r²SCAN+rVV10 predicts that Rb₅OBr (C2/c, no. 15) has a number of 4p electrons per rubidium atom in filled states of 6.0, a centre of gravity of the occupied Rb 4p states with respect to the Fermi energy of -13.10 eV, a number of 2p electrons per oxygen atom in filled states of 5.4, a centre of gravity of the occupied O 2p states with respect to the Fermi energy of -1.89 eV, a number of 4p electrons per bromine atom in filled states of 5.7 and a centre of gravity of the occupied Br 4p states with respect to the Fermi energy of -4.75 eV.
r²SCAN+U gives K₂Mn(PO₄)₂ (P3̄, no. 147) a number of 2p electrons per oxygen atom in filled states of 5.0 and a DOS-weighted average of E − E_VBM over occupied O 2p states of -2.51 eV.
r²SCAN predicts that Al2GeO4F2 (Pnma) has a number of 3p electrons per aluminum atom in filled states of 0.6, a DOS-weighted average of E − E_VBM over occupied Al 3p states of -4.19 eV, a number of 4s electrons per germanium atom in filled states of 0.6, a DOS-weighted average of E − E_VBM over occupied Ge 4s states of -7.37 eV, a number of 4p electrons per germanium atom in filled states of 1.0 and a DOS-weighted average of E − E_VBM over occupied Ge 4p states of -4.17 eV.
r²SCAN gives Rh₂GaB₂ (I4/mmm, no. 139) a number of 2p electrons per boron atom in filled states of 2.2 and a centre of gravity of the occupied B 2p states with respect to the Fermi energy of -5.29 eV.
r²SCAN+rVV10 predicts that LiInI2 (Pnma) has a number of 5s electrons per indium atom in filled states of 1.9, a DOS-weighted average of E − E_VBM over occupied In 5s states of -3.08 eV, a number of 5p electrons per indium atom in filled states of 1.0, a number of 5p electrons per iodine atom in filled states of 5.4 and a DOS-weighted average of E − E_VBM over occupied I 5p states of -2.38 eV.
r²SCAN predicts that Cs₃MnH₅ (I4/mcm, no. 140) has a number of 5p electrons per cesium atom in filled states of 6.0, a DOS-weighted average of E − E_VBM over occupied Cs 5p states of -8.60 eV, a number of 3d electrons per manganese atom in filled states of 5.3, a DOS-weighted average of E − E_VBM over occupied Mn 3d states of -2.48 eV, a number of 1s electrons per hydrogen atom in filled states of 1.6 and a DOS-weighted average of E − E_VBM over occupied H 1s states of -1.92 eV.
r²SCAN predicts that Ti₂Ni₂GaBi (I4̄2d, no. 122) has a number of 3d electrons per titanium atom in filled states of 2.9, a DOS-weighted average of E − E_VBM over occupied Ti 3d states of -1.60 eV, a number of 3d electrons per nickel atom in filled states of 8.8, a DOS-weighted average of E − E_VBM over occupied Ni 3d states of -2.24 eV, a number of 4s electrons per gallium atom in filled states of 1.3 and a DOS-weighted average of E − E_VBM over occupied Ga 4s states of -6.48 eV.
r²SCAN gives Ni₄PtAl (C2/m, no. 12) a number of 3d electrons per nickel atom in filled states of 8.8, a centre of gravity of the occupied Ni 3d states with respect to the Fermi energy of -2.04 eV, a number of 5d electrons per platinum atom in filled states of 9.0, a centre of gravity of the occupied Pt 5d states with respect to the Fermi energy of -4.21 eV, a number of 3p electrons per aluminum atom in filled states of 2.5 and a centre of gravity of the occupied Al 3p states with respect to the Fermi energy of -4.56 eV.
r²SCAN+U predicts that PuSbO₅ (C2/c, no. 15) has a number of 6d electrons per plutonium atom in filled states of 1.4, a DOS-weighted average of E − E_VBM over occupied Pu 6d states of -3.20 eV, a number of 5f electrons per plutonium atom in filled states of 4.7, a DOS-weighted average of E − E_VBM over occupied Pu 5f states of -1.27 eV, a number of 5s electrons per antimony atom in filled states of 0.7 and a DOS-weighted average of E − E_VBM over occupied Sb 5s states of -8.17 eV.
r²SCAN+U gives BaMnGaF₇ (C2/c, no. 15) a number of 4p electrons per gallium atom in filled states of 0.6, a DOS-weighted average of E − E_VBM over occupied Ga 4p states of -5.78 eV, a number of 2p electrons per fluorine atom in filled states of 5.7 and a DOS-weighted average of E − E_VBM over occupied F 2p states of -4.28 eV.
r²SCAN predicts that La₃Ga₈Al₃ (Immm, no. 71) has a number of 4p electrons per gallium atom in filled states of 2.0, a centre of gravity of the occupied Ga 4p states with respect to the Fermi energy of -3.49 eV, a number of 3p electrons per aluminum atom in filled states of 1.9 and a centre of gravity of the occupied Al 3p states with respect to the Fermi energy of -3.71 eV.
r²SCAN predicts that UNiZn (P-62m) has a number of 6d electrons per uranium atom in filled states of 3.3, a centre of gravity of the occupied U 6d states with respect to the Fermi energy of -2.55 eV, a number of 5f electrons per uranium atom in filled states of 2.9, a centre of gravity of the occupied U 5f states with respect to the Fermi energy of -0.78 eV, a number of 3d electrons per nickel atom in filled states of 8.8 and a centre of gravity of the occupied Ni 3d states with respect to the Fermi energy of -2.34 eV.
r²SCAN predicts that Rb₂Pt(CO₃)₂ (C2/m, no. 12) has a number of 4p electrons per rubidium atom in filled states of 6.0, a DOS-weighted average of E − E_VBM over occupied Rb 4p states of -9.90 eV, a number of 5d electrons per platinum atom in filled states of 8.4, a DOS-weighted average of E − E_VBM over occupied Pt 5d states of -1.80 eV, a number of 2p electrons per carbon atom in filled states of 1.4 and a DOS-weighted average of E − E_VBM over occupied C 2p states of -7.24 eV.
r²SCAN+rVV10 predicts that Ra₄SnI₄ (C2/m, no. 12) has a number of 5s electrons per tin atom in filled states of 1.7, a DOS-weighted average of E − E_VBM over occupied Sn 5s states of -5.86 eV, a number of 5p electrons per tin atom in filled states of 4.5, a DOS-weighted average of E − E_VBM over occupied Sn 5p states of -0.44 eV, a number of 5p electrons per iodine atom in filled states of 5.8 and a DOS-weighted average of E − E_VBM over occupied I 5p states of -4.27 eV.
r²SCAN predicts that Ni₂CuSb (I4/mmm, no. 139) has a number of 3d electrons per nickel atom in filled states of 9.0, a centre of gravity of the occupied Ni 3d states with respect to the Fermi energy of -1.99 eV, a number of 3d electrons per copper atom in filled states of 9.8, a centre of gravity of the occupied Cu 3d states with respect to the Fermi energy of -3.13 eV, a number of 5s electrons per antimony atom in filled states of 1.6 and a centre of gravity of the occupied Sb 5s states with respect to the Fermi energy of -11.13 eV.
r²SCAN+rVV10 gives SbF₃ (Pnma, no. 62) a number of 5s electrons per antimony atom in filled states of 1.7, a DOS-weighted average of E − E_VBM over occupied Sb 5s states of -4.62 eV, a number of 5p electrons per antimony atom in filled states of 1.1, a DOS-weighted average of E − E_VBM over occupied Sb 5p states of -3.52 eV, a number of 2p electrons per fluorine atom in filled states of 5.6 and a DOS-weighted average of E − E_VBM over occupied F 2p states of -3.15 eV.